DFT results

optB88-vdW gives the (11-20) surface plane of Y3C (space group R-3m) (5.3 Å slab) a density of states within about 0.2 eV of the Fermi energy of 1.334 states/eV per atom.
SevenNet-l3i5 (machine-learned potential) gives Sr6NiPt (space group P312) a ΔE_f of -0.27 eV per atom.
DFT (PBEsol) gives MoNi5 (space group P-62m) a K_0 of 251 GPa.
B1WC gives the neutral Pb self-interstitial in PbCo2F6 (space group P-31m) (27-site supercell) a net μ_spin per cell of 18 μ_B and a largest single-site spin moment (m_max) of 2.735 μ_B.